{"compound": "amorphous In-Zn-O with In:Zn = 1:2", "system": "In atom (neighbours O at 2.09, 2.17, 2.17, 2.17 and 2.39 Å; H at 1.92 Å; nearest metal Zn at 2.86 Å; 1.92 Å from the defect) at interstitial H (charge -1; as H on metal; nearest metals In at 1.9 Å, In at 2.0 Å, Zn at 2.8 Å, In at 2.9 Å and Zn at 3.1 Å)", "method": "HSE06 ΔSCF on r2SCAN geometries", "remark": "not checked against measurements; a learned potential made the glass; usually not the lowest form at this charge; without the cell's charged background, about 0.2 eV higher per unit of positive charge", "XPS chemical shift ΔEb of the In 3d level relative to its mean in the defect-free film [eV]": -0.33}
{"compound": "amorphous In-Ga-Zn-O (In:Ga:Zn = 2:3:1)", "system": "O atom (bonded to 2 In and 1 Ga; 2.01 Å from the defect) at interstitial H (charge +1; as a hydroxyl; nearest metals Ga at 2.3 Å, Ga at 2.6 Å, In at 2.6 Å, In at 3.0 Å and Ga at 3.0 Å)", "method": "HSE06 on r2SCAN geometries", "remark": "such values missed their lab check; a learned potential made the glass", "¹⁷O quadrupolar coupling constant C_Q [MHz]": 5.50}
{"compound": "ZrN", "space_group": "#225", "system": "[111] compression with full transverse and shear relaxation", "method": "r2SCAN meta-GGA", "lowest phonon frequency at 18% compressive strain (small-supercell wavevectors, translational modes excluded, negative if imaginary) [THz]": 3.07}
{"compound": "the aqueous conversion of [Ce(C2H3O2)2(H2O)6]²⁺ (bicapped square antiprismatic, singlet, ligand bound by 4 carboxyl O) to [Ce(C2H3O2)2(H2O)5]²⁺ (capped square antiprismatic, singlet, ligand bound by 4 carboxyl O)", "system": "balanced by liquid water; ligand, in any protonation state: acetate", "method": "ωB97M-V/SMD//B3LYP-D4 with no outer waters", "remark": "not checked against measurements", "Gibbs energy change under standard-state conditions at 25 °C [kJ/mol]": -5.9}